Pt1 S1 Te1 (C2/m); r2SCAN+rVV10; states at the Fermi level per eV per atom of its element (Pt 5d): 0.17; states at the Fermi level per eV per atom of its element (Te 5s): 0.015; states at the Fermi level per eV per atom of its element (Te 5p): 0.17; states at the Fermi level per eV per atom of its element (S 3p): 0.18
Al1 Cu2 In1 Pd2 Ti2 (P-4m2); r²SCAN; mean Bader basin volume (Ti): 10.3 Å³; mean Bader basin volume (Pd): 21.3 Å³; mean Bader basin volume (Cu): 15.4 Å³; mean Bader basin volume (In): 17.7 Å³; mean Bader basin volume (Al): 8.1 Å³